When FeCo5Ga4 (P4/mmm) is calculated with DFT-PBEsol, the length of lattice vector a is 2.837 Å, the unit cell dimension c is 14.14 Å, the mass per unit volume is 9.182 g/cm^3, the nearest-neighbor distance averaged over all atoms is 2.447 Å, the distance from iron to the closest atom in its first coordination shell is 2.417 Å and the first-shell Fe bond distance (max.) is 2.417 Å.
When HfFeRhIn (F-43m) is calculated with DFT (r2SCAN), the length of lattice vector a is 6.314 Å, the mass per unit volume is 11.93 g/cm^3 and the nearest-neighbor distance averaged over all atoms is 2.734 Å.